Computed values

Task: estimate the RPA@PBEsol result for cubic Co7Pt intermetallic [Fm-3m] (remark: doubtful: it includes the strain energy of another functional's geometry).
Answer: mixing energy relative to Co and Pt in the Fm-3m structure -17.11 meV/atom